[PET-OMat-S (machine-learned potential)] tetragonal Fe2Pt3Ni (P4/mmm): bulk modulus = 172 GPa
[B3LYP] trigonal TiSn2S2Se4 (P-3m1), selenium-site phosphorus (P_Se) (next to 3 Ti), 1 in 16 (remark: doubtful): calculated largest energy gap near the Fermi level = 0.309 eV, calculated HOMO-LUMO energy gap ΔEHL = 0.000 eV, total spin magnetic moment of the cell = 0.000 μB, largest on-site spin moment = 0.000 μB